We ran DFT (PBEsol) on Al substituting for Fe (next to 8 Fe) in Fe3Si (Fm-3m) (1 in 24) and found that its density of states within about 0.4 eV of the Fermi energy is 0.875 states/eV per atom, its spin polarisation of the electronic states near the Fermi level is 34.99 %, its net magnetic moment of the simulation cell (spin only) is 28.39 μ_B and its largest local spin magnetic moment μ<sub>spin</sub> is 2.497 μ_B.

We ran DFT (PBEsol) on Sc<sub>4</sub>B<sub>7</sub>C (#65) (near configuration) and found that its density of states within about 0.4 eV of the Fermi energy is 0.276 states/eV per atom.

When Pt substituting for Pd (next to 10 Pd and 2 Te) in Pd7Te (Fm-3m) (14.3% Pt) is calculated with HSE06 hybrid DFT, the density of states within about 0.4 eV of the Fermi energy is 0.802 states/eV per atom.

We ran HSE06 hybrid DFT on a neutral Y vacancy (next to 2 P, 1 S and 3 Se) in Y8P3Se4S (R-3m) (32-atom cell) and found that its density of states within about 0.4 eV of the Fermi energy is 0.278 states/eV per atom.

We ran r2SCAN meta-GGA on Fe3CoPtNi3 (Fmmm) and found that its density of states within about 0.4 eV of the Fermi energy is 0.633 states/eV per atom, its spin polarisation of the electronic states near the Fermi level is -60.56 % and its largest local spin magnetic moment μ<sub>spin</sub> is 3.192 μ_B.

We ran DFT (PBEsol) on V2Al3 (C2/m) and found that its density of states within about 0.4 eV of the Fermi energy is 0.506 states/eV per atom.

When Pd<sub>2</sub>CuSn (#123) is calculated with HSE06 hybrid DFT, the density of states within about 0.4 eV of the Fermi energy is 0.337 states/eV per atom.

When the neutral point defect O<sub>i</sub> in CrNbCN (#123) (calculated in a cell of 32 atoms) is calculated with HSE06 hybrid DFT, the density of states within about 0.4 eV of the Fermi energy is 0.200 states/eV per atom, the spin polarisation of the electronic states near the Fermi level is -0.12 %, the net magnetic moment of the simulation cell (spin only) is 0.305 μ_B and the largest local spin magnetic moment μ<sub>spin</sub> is 2.673 μ_B.

When the neutral point defect Vac<sub>Mo</sub> in V<sub>2</sub>MoRu<sub>3</sub> (#123) (calculated in a cell of 24 atoms) is calculated with HSE06 hybrid DFT, the density of states within about 0.4 eV of the Fermi energy is 0.689 states/eV per atom.

When the point defect Cu<sub>Ni</sub> in HfTiNi<sub>4</sub> (#216) (1 of 16 replaced) is calculated with r2SCAN meta-GGA, the density of states within about 0.4 eV of the Fermi energy is 0.972 states/eV per atom.

We ran WC on the neutral point defect Zr<sub>Hf</sub> in HfZrCr<sub>4</sub> (#216) (calculated in a cell of 24 atoms) and found that its density of states within about 0.4 eV of the Fermi energy is 0.829 states/eV per atom.

When Hf<sub>5</sub>ZrSe<sub>8</sub> (#1) is calculated with r2SCAN meta-GGA, the density of states within about 0.4 eV of the Fermi energy is 0.445 states/eV per atom and the mixing enthalpy with respect to C2/m Zr<sub>3</sub>Se<sub>4</sub> and C2/m Hf<sub>3</sub>Se<sub>4</sub> is -3.510 meV/atom.

We ran r2SCAN meta-GGA on HfNiSiGe (#6) and found that its density of states within about 0.4 eV of the Fermi energy is 0.248 states/eV per atom and its mixing enthalpy with respect to Cmcm HfNiSi<sub>2</sub> and Cmcm HfNiGe<sub>2</sub> is 21.01 meV/atom.

We ran r2SCAN meta-GGA on the point defect Ni<sub>Pd</sub> (site 1 of 2) in Pd<sub>3</sub>Au<sub>12</sub>In (#123) (1 of 6 replaced) and found that its density of states within about 0.4 eV of the Fermi energy is 0.377 states/eV per atom.

When SnPd15Te16 (P-3m1) is calculated with MS-PBEl, the density of states within about 0.4 eV of the Fermi energy is 0.515 states/eV per atom.

When TiSn<sub>3</sub>S<sub>6</sub>Te<sub>2</sub> (#156) is calculated with HSE06+D3(BJ), the density of states within about 0.4 eV of the Fermi energy is 0.167 states/eV per atom.

When the point defect Sr<sub>Ba</sub> in Ba<sub>2</sub>AuSb (#123) (12.5% Sr doping) is calculated with DFT (PBEsol), the density of states within about 0.4 eV of the Fermi energy is 0.394 states/eV per atom.

We ran LAK on PtPd<sub>3</sub>Te<sub>4</sub>Se<sub>4</sub> (#8) and found that its density of states within about 0.4 eV of the Fermi energy is 0.388 states/eV per atom.

When AgSn<sub>2</sub>Sb (#166) is calculated with r2SCAN meta-GGA, the density of states within about 0.4 eV of the Fermi energy is 0.427 states/eV per atom.

We ran optPBE-vdW on the point defect Pd<sub>Au</sub> in Ba<sub>2</sub>AuCu (#26) (1 of 8 replaced) and found that its density of states within about 0.4 eV of the Fermi energy is 0.670 states/eV per atom.

We ran r2SCAN meta-GGA on the neutral point defect V<sub>Al</sub> in Pt<sub>8</sub>PdAl<sub>2</sub> (#2) (calculated in a cell of 33 atoms) and found that its density of states within about 0.4 eV of the Fermi energy is 0.748 states/eV per atom.

We ran r2SCAN meta-GGA on Co<sub>6</sub>HfZrTiSi<sub>6</sub> (#42) and found that its density of states within about 0.4 eV of the Fermi energy is 0.503 states/eV per atom and its mixing enthalpy with respect to Fmmm Co<sub>6</sub>HfZr<sub>2</sub>Si<sub>6</sub> and Fmmm Co<sub>6</sub>HfTi<sub>2</sub>Si<sub>6</sub> is 2.079 meV/atom.

When the neutral point defect Sn<sub>i</sub> in NbSnPtS<sub>6</sub> (#156) (calculated in a cell of 36 atoms) is calculated with rev-vdW-DF2, the density of states within about 0.4 eV of the Fermi energy is 0.250 states/eV per atom.

When the point defect Mo<sub>Zr</sub> (site 2 of 2) in Hf<sub>4</sub>Zr<sub>3</sub>N<sub>8</sub> (#12) (1 of 6 replaced) is calculated with DFT (PBEsol), the density of states within about 0.4 eV of the Fermi energy is 0.260 states/eV per atom.